Computed values

HSE06 on r²SCAN+rVV10 geometries run on Zn and Ta co-doped wurtzite AlN (33.3% and 16.7% of cation sites, respectively), stress-free, one quasi-random Al24Zn16Ta8N48 cell, uniform polarization reversal through the layered hexagonal structure finished: calculated bandgap energy (at the transition state) = 2.29 eV
r2SCAN run on Al-Nb co-doped m-HfO2 (P21/c), 6.25 cat% Al and 6.25 cat% Nb, clamped to the polar phase's (001) plane at +2% biaxial strain, in its own lowest orientation, one quasi-random Hf28Al2Nb2O64 cell (remark: not checked against measurements) finished: calculated bandgap energy (counting any defect levels) = 3.51 eV
r²SCAN+rVV10 run on vacancy-compensated Y-doped HfO2 in the antipolar Pbca structure, 12.5% Y on cation sites, 3.12% V_O on O sites, stress-free, one quasi-random Hf28Y4O62 cell (remark: not checked against measurements) finished: calculated bandgap energy (counting any defect levels) = 4.33 eV
PBEsol run on tetragonal (P42/nmc) HfO2 with La on 9.38% of the cation sites and P on 9.38% of the cation sites, stress-free, one quasi-random Hf26La3P3O64 cell (remark: not checked against measurements; the tetragonal cell is distorted, and is tetragonal only on average) finished: calculated bandgap energy (counting any defect levels) = 4.11 eV
LDA run on P21/c HfO2 with 6.25% of the cations replaced by Al, charge-balanced by O vacancies at 1.56% site concentration, clamped to the polar phase's (111) plane at 0% biaxial strain, in its own lowest orientation, one quasi-random Hf30Al2O63 cell (remark: not checked against measurements; the monoclinic phase is strongly distorted) finished: calculated bandgap energy (counting any defect levels) = 4.35 eV
HSE06 on r²SCAN+rVV10 geometries run on ZrO2 (Pca2₁), (011) film at +1% biaxial strain (remark: not checked against measurements) finished: calculated bandgap energy = 5.48 eV
HSE06 on r²SCAN+rVV10 geometries run on monoclinic (P21/c) HfO2 with Sc on 3.12% of the cation sites and Nb on 3.12% of the cation sites, stress-free, one quasi-random Hf30ScNbO64 cell (remark: not checked against measurements) finished: calculated bandgap energy (counting any defect levels) = 4.53 eV
HSE06 on r²SCAN+rVV10 geometries run on P21/c ZrO2 with 6.25% of the cations replaced by Al, charge-balanced by O vacancies at 1.56% site concentration, clamped to the polar phase's (001) plane at 0% biaxial strain, in its own lowest orientation, one quasi-random Zr30Al2O63 cell (remark: not checked against measurements) finished: calculated bandgap energy (counting any defect levels) = 5.19 eV
HSE06 on r²SCAN+rVV10 geometries run on polar orthorhombic (Pca21) Hf0.5Zr0.5O2 with Be on 3.12% of the cation sites and compensating vacancies on 1.56% of the O sites, stress-free, one quasi-random Zr16Hf15BeO63 cell, lowest unconstrained path found for polarization reversal in 32 formula units finished: calculated bandgap energy (at the transition state) = 5.52 eV
DD-PBE0 on r²SCAN+rVV10 geometries run on r-TiO2 (rutile phase), (100) film clamped to the lattice of RuO2, space group Pnn2 (remark: not checked against measurements) finished: calculated bandgap energy = 3.24 eV
HSE06 on r²SCAN+rVV10 geometries run on polar orthorhombic (Pca21) Hf0.5Zr0.5O2 with Cd on 6.25% of the cation sites and compensating vacancies on 3.12% of the O sites, stress-free, one quasi-random Hf15Zr15Cd2O62 cell (remark: not checked against measurements) finished: calculated bandgap energy (counting any defect levels) = 4.64 eV
r²SCAN+rVV10 run on charge-compensated Nd-doped tetragonal HfO2 (P42/nmc) with Nd on 6.25% of cation sites and vacancies on 1.56% of O sites, stress-free, one quasi-random Hf30Nd2O63 cell (remark: not checked against measurements; the tetragonal cell is distorted, and is tetragonal only on average; 4f levels left out) finished: calculated bandgap energy (counting any defect levels) = 4.74 eV